Calculated properties

Compound  Symmetry  Functional  Atomic volume [Å3/atom]
cubic BiSnSrBaO$_{6}$  #216  MACE-MPA-0 (machine-learned potential)  15.7
cubic CuCr$_{4}$Te$_{8}$  #216  DFT-HSE06  26.4